Task: estimate the r2SCAN meta-GGA result for Ca2Ir4InGe3 (P-4m2, no. 115) ([001] axis strained by -3.6%, remaining dimensions unchanged).
Answer: uniaxial stress (tension positive) -8.151 GPa

Q: What does DFT (PBEsol) give for In4AlN4As (R3m) (+1.2% uniaxial strain along [0001])?
A: The uniaxial stress (tension positive) is 1.003 GPa.

Task: estimate the PBEsol+D3 result for POI3 (Pmn2_1, no. 31) (uniaxial strain ε = +0.5% along [001]) (remark: doubtful: it relaxed to a cell whose proportions differ from the given one's by over 8%).
Answer: uniaxial stress (tension positive) 0.055 GPa

Task: estimate the r2SCAN meta-GGA result for VMnFeGa (F-43m, no. 216) (uniaxial strain ε = +2.4% along [111]) (remark: doubtful).
Answer: uniaxial stress (tension positive) 5.194 GPa